crystal  symmetry  system  method  remark  result
CdHg4STe4  Imm2  (010) surface, 11.3 Å film  DFT-PBEsol  -  ionization energy 4.90 eV
Ca2IrAgC  P4/mmm  neutral C vacancy, 30-atom cell  hybrid DFT (HSE06)  -  electronic DOS in a window of about ±0.4 eV centered on the Fermi energy 0.312 states/eV per atom
orthorhombic FeCo2Ge2 (iron cobalt germanide)  Pmma  -  PBEsol+DMFT  -  largest long-lived d-shell local moment in the paramagnetic state 1.963 Bohr magnetons; largest instantaneous d-electron local moment 2.380 Bohr magnetons
hexagonal SrCo2Al9 intermetallic  P6/mmm  gold replacing cobalt, 1 in 4  optB88-vdW  -  electronic DOS in a window of about ±0.4 eV centered on the Fermi energy 0.267 states/eV per atom
Th3P4-type Sb4Th3  -  tellurium replacing antimony, 1 in 16  DFT-PBEsol  -  calculated HOMO-LUMO energy gap ΔE_HL 0.000 eV
orthorhombic AgAl3 intermetallic  Pmmn  (001) surface plane, 11.1 Å film  DFT-PBEsol  doubtful  electronic DOS in a window of about ±0.2 eV centered on the Fermi energy 0.346 states/eV per atom
Cu3Au-type CrPt3  -  (311) surface plane, 4.7 Å film  PET-OMat-S (machine-learned potential)  -  γ_surf 2.04 J/m²
SrAg2Te2  P-3m1  (11-20) surface, 13.9 Å film  TASK  -  calculated bandgap 2.40 eV
1T-Te2Zr  P-3m1  scandium replacing zirconium, 1 in 9  HSE06+D3(BJ)  -  electronic DOS in a window of about ±0.4 eV centered on the Fermi energy 0.152 states/eV per atom
ScAgSn  P63mc  Cd substituting for Sn, 1 in 12  DFT (r2SCAN)  -  unit-cell parameter a 4.583 Å; c 7.086 Å; average distance from the dopant site to its 10 nearest neighbors 2.989 Å; lattice volume change on a per-atom basis -0.096 %
orthorhombic TaRh2 intermetallic  Pnma  (001) surface plane, 16.5 Å film  r2SCAN+SOC  -  electronic DOS in a window of about ±0.2 eV centered on the Fermi energy 0.495 states/eV per atom
monoclinic Sc2Mn2CoAl intermetallic  C2/m  -  mBEEF  -  electronic DOS in a window of about ±0.4 eV centered on the Fermi energy 0.976 states/eV per atom; spin polarization P close to the Fermi level -29.11 %; maximum site-projected spin moment 2.613 Bohr magnetons